{"formula": "(11-20) hexagonal PdAg3 surface", "sg": "P-6m2", "case": "5.6 Å film", "xc": "GGA-PBEsol", "mean nearest-neighbour distance [angstrom]": 2.720, "slab thickness between the outermost nuclei [angstrom]": 4.101, "minimum interatomic distance [angstrom]": 2.670}
{"formula": "tetragonal HfSnTe4", "sg": "I-4", "case": "neutral Hf-site vacancy, under -1.2% of biaxial strain in the (001) plane, 30-atom cell, from the pure elements", "xc": "BLYP", "ΔE_f [eV]": 2.37}
{"formula": "monoclinic Mg2Cd2CaZnO6", "sg": "Cm", "xc": "rSCAN", "remark": "doubtful: it includes the strain energy of another functional's geometry", "energy relative to the composition-weighted average of MgCdZnO3 and MgCdCaO3 in their Cm forms [meV/atom]": 18.91}
{"formula": "monoclinic SeS2 (selenium disulphide)", "sg": "C2", "case": "neutral interstitial Li, 24-atom cell, Se-rich", "xc": "r²SCAN+D3(BJ)", "remark": "doubtful: it includes the strain energy of another functional's geometry", "ΔE_f [eV]": -0.86}
{"formula": "orthorhombic ZnHgSSe", "sg": "Pmm2", "case": "Hg-site Al, 1 in 8", "xc": "r²SCAN", "cell length a [angstrom]": 4.043, "lattice parameter b [angstrom]": 4.101, "unit cell dimension c [angstrom]": 5.827, "⟨d_NN⟩ (dopant site, 4-fold coordination) [angstrom]": 2.360, "relative change in volume per atom [%]": -0.467}
{"formula": "monoclinic In6NP5", "sg": "P2", "case": "neutral P-site vacancy (site 1 of 3), 24-atom cell, from the pure elements", "xc": "MACE-MPA-0 (machine-learned potential)", "ΔE_f [eV]": 1.78}
{"formula": "trigonal InGa3Se3S", "sg": "P3m1", "case": "In-site Pb, 1 in 4", "xc": "vdW-DF", "remark": "doubtful: the moment doesn't fit the electron count, so bands are partly filled on this k-mesh", "net spin magnetic moment per cell [μ_B]": 0.556, "maximum site-projected spin moment [μ_B]": 0.144}
{"formula": "trigonal WMoSSe3", "sg": "P3m1", "case": "under -2% of biaxial strain in the (0001) plane", "xc": "PBE+D3(BJ)", "calculated largest energy gap near the Fermi level [eV]": 0.766, "calculated HOMO-LUMO energy gap ΔE_HL [eV]": 0.766}
{"formula": "monoclinic TaTi2Se6", "sg": "C2/m", "case": "freestanding sheet, 2 layers", "xc": "rVV10", "density of states within about 0.2 eV of the Fermi energy [states/eV per atom]": 0.485}
{"formula": "tetragonal Cu2STe", "sg": "P4mm", "case": "S-site Sb, 25% Sb", "xc": "PBE+D3(BJ)", "cell length a [angstrom]": 3.672, "unit cell dimension c [angstrom]": 5.622, "⟨d_NN⟩ (dopant site, 4-fold coordination) [angstrom]": 2.636}
{"formula": "rhombohedral Al2O3 (aluminium oxide)", "sg": "R3m", "case": "(11-20) surface plane, 9.0 Å film", "xc": "GGA-PBEsol", "electron affinity [eV]": 3.37, "experiment": "Al2O3 (phase not stated): electron affinity = 1.35 eV"}
{"formula": "In3AlSb4", "sg": "Cm", "xc": "SevenNet-l3i5+D3(BJ) (machine-learned potential)", "ΔE_f [eV atom⁻¹]": -0.05}
{"formula": "body-centered cubic molybdenum", "case": "substitutional Pb, 1 in 32", "xc": "GGA-PBE", "density of states within about 0.4 eV of the Fermi energy [states/eV per atom]": 0.616}
{"formula": "cubic HfZr3N4", "sg": "Pm-3m", "xc": "SevenNet-0 (machine-learned potential)", "ΔE_f [eV atom⁻¹]": -1.73}
{"formula": "TaAl12", "case": "film, in (001) orientation,, about 8 Å thick, with Ti for the outermost Al", "xc": "GGA-PBE", "spin polarisation near the Fermi level [%]": 19.35, "maximum site-projected spin moment [μ_B]": 0.476}
{"formula": "(110) B2 rhodium aluminide surface", "sg": "Pm-3m", "case": "4.2 Å film", "xc": "LDA", "density of states within about 0.2 eV of the Fermi energy [states/eV per atom]": 0.600}
{"formula": "tetragonal ReSTe", "sg": "I-4m2", "case": "neutral S-site vacancy, 24-atom cell", "xc": "GGA-PBE", "remark": "doubtful", "net spin magnetic moment per cell [μ_B]": 0.258, "maximum site-projected spin moment [μ_B]": 0.247}
{"formula": "rhombohedral BiSbSeTe2", "sg": "R3m", "case": "freestanding sheet, 1 layer", "xc": "PBEsol+D3(BJ)", "electron affinity [eV]": 4.28}
{"formula": "HfSeTe", "sg": "P3m1", "case": "sheet, 4 layers", "xc": "MS2", "calculated band-gap energy [eV]": 0.00}
{"formula": "monoclinic GaAl2P2As", "sg": "Cm", "xc": "GGA-PBEsol", "ΔE_f [eV atom⁻¹]": -0.47}
{"formula": "MnCoPdNi", "sg": "Pmm2", "case": "(110) surface, 6.3 Å film", "xc": "GGA-PBEsol", "surface energy [J m-2]": 1.98}
{"formula": "SnSSe", "sg": "Pm", "xc": "r²SCAN+D3(BJ)", "cell length a [angstrom]": 6.115, "lattice parameter b [angstrom]": 3.745, "unit cell dimension c [angstrom]": 12.95, "ρ_calc [g cm⁻³]": 5.146, "mean nearest-neighbour distance [angstrom]": 2.614, "lattice parameter β (conventional cell) [°]": 90.11}
{"formula": "triclinic Si3GeC2O2S2", "sg": "P1", "xc": "LAK", "remark": "doubtful: it includes the strain energy of another functional's geometry", "energy relative to the composition-weighted average of Ge2COS and Si2COS in their Cc forms [meV/atom]": 4.484}
{"formula": "YSc3AlN5", "sg": "Cm", "case": "neutral Sc vacancy (site 3 of 3), 50-atom cell", "xc": "r²SCAN+rVV10", "remark": "doubtful: the moment doesn't fit the electron count, so bands are partly filled on this k-mesh", "calculated largest energy gap near the Fermi level [eV]": 0.800, "calculated HOMO-LUMO energy gap ΔE_HL [eV]": 0.000}